Within r2SCAN, intermetallic ZrTaAu (P4/nmm, no. 129) is found to have a number of electrons in occupied 4d states per Zr atom of 3.1, an occupied Zr 4d band centre relative to E_F of -2.20 eV, a number of electrons in occupied 5d states per Ta atom of 4.0, an occupied Ta 5d band centre relative to E_F of -1.62 eV, a number of electrons in occupied 5d states per Au atom of 9.6 and an occupied Au 5d band centre relative to E_F of -5.25 eV. Within r2SCAN, LaZrS3 (Pnma) is found to have a number of electrons in occupied 5d states per La atom of 1.7, a number of electrons in occupied 4f states per La atom of 0.2, an occupied La 4f band centre relative to E_F of -2.88 eV, a number of electrons in occupied 4d states per Zr atom of 2.8, a number of electrons in occupied 3p states per S atom of 4.6 and an occupied S 3p band centre relative to E_F of -4.27 eV. Within r2SCAN+rVV10, Ba₂Pd₃AgSb₄ (barium palladium silver antimonide) (P4̄m2, no. 115) is found to have a number of electrons in occupied 5s states per Sb atom of 1.7, an occupied Sb 5s band centre relative to E_F of -9.40 eV, a number of electrons in occupied 5p states per Sb atom of 3.8 and an occupied Sb 5p band centre relative to E_F of -2.95 eV. Within r2SCAN+U, Cu₂FeF₉ (copper iron fluoride) (P3̄m1, no. 164) is found to have a number of electrons in occupied 3d states per Cu atom of 8.6, an occupied Cu 3d band centre relative to the VBM of -4.53 eV, a number of electrons in occupied 3d states per Fe atom of 5.5, an occupied Fe 3d band centre relative to the VBM of -4.69 eV, a number of electrons in occupied 2p states per F atom of 5.7 and an occupied F 2p band centre relative to the VBM of -1.67 eV.